DFT results

SevenNet-l3i5+D3(BJ) (machine-learned potential) gives a Sn substitutional on Ga (SnGa) in GaAgP2Se6 [P-31c] (1 in 4) a substitutional energy of 0.31 eV.
SevenNet-0 (machine-learned potential) predicts that a Zr substitutional on Ti (ZrTi) (3-fold site) in ZnTi3C2 MAX phase (1 in 24) has a substitutional energy of 0.49 eV.